crystal & case & method & remark & result \\
\hline
CH$_{2}$CHCCH* dissociation to CHCHCCH* and H* on NiSi(010) with mixed Ni/Si termination (indexed with b < a < c) & - & harmonic transition-state theory on optB88-vdW//rev-vdW-DF2 & the same calculation in rev-vdW-DF2 missed its lab check on barriers & log10 of the forward rate constant in s⁻¹ (200 °C) 4.4; log10 of the forward rate constant in s⁻¹ (300 °C) 6.0; log10 of the forward rate constant in s⁻¹ (400 °C) 7.1; log10 of the backward rate constant in s⁻¹ (300 °C, per site at unit coverages) 5.3; log10 of the reaction probability per collision from the gas (300 °C) 0.0 \\
Si–N bond rupture upon H$_{3}$PO$_{4}$ attack on the silicon nitride model compound Si(NH$_{2}$)$_{2}$F-NH$_{2}$ in aqueous media & 3 further explicit waters, etchant at 1 mol/L, associative path & LC-ωPBE-D3(BJ)/SMD//B3LYP-D4 & this method missed its lab check; in ωB97M-V/SMD it lies below a neighboring minimum, so is no barrier from that side & Gibbs energy of the fourth transition state relative to the separated reactants (H transfer, 25 °C) -65.4 kJ/mol \\